Calculations on AlGa4N3As2 [P1] with LDA (remark: doubtful: it includes the strain energy of another functional's geometry) yield an enthalpy of mixing ΔH_mix from the C2 end members Ga5N3As2 and Al5N3As2 of 10.05 meV/atom.
Calculations on Al4GaN3As2 [No. 1] with r2SCAN+D3(BJ) (remark: doubtful: it includes the strain energy of another functional's geometry) yield an enthalpy of mixing ΔH_mix from the C2 end members Ga5N3As2 and Al5N3As2 of 15.72 meV/atom.